Simulation summary

## NaLuF4 (I41/amd)
r2SCAN meta-GGA results
enthalpy of formation: -3.94 eV per atom

## U7N6Te4 (I4/mmm)
DFT (PBE) results
enthalpy of formation: -1.21 eV per atom

## NaSbBr6 (R-3)
r2SCAN+rVV10 results
enthalpy of formation: -0.77 eV per atom

## YNp2CN2 (P4/nmm)
r2SCAN meta-GGA results
enthalpy of formation: -1.24 eV per atom